According to rev-vdW-DF2, adsorbed Al(CH3)F on Mo(321) has a minimum adsorbate–surface Al–Mo distance of 2.67 Å, a minimum adsorbate–surface C–Mo distance of 2.29 Å, an internal Al-C bond length of the adsorbate of 2.23 Å, a d_max(C-H) within the adsorbate of 1.12 Å and an internal Al-F bond length of the adsorbate of 1.69 Å.